{"formula": "Sr2Cu", "sg": "I4/mcm, no. 140", "case": "(1 0 1) surface, 10.3 Å film", "xc": "N12", "density of states within about 0.2 eV of the Fermi level [states/eV per atom]": 0.840}